Computed values

[HSE] BaO4Sc2 (I41/amd), Br replacing O, 1 in 16: mean distance from the doped site to its 7 nearest neighbours = 2.974 Å, change in volume per atom = 5.760 %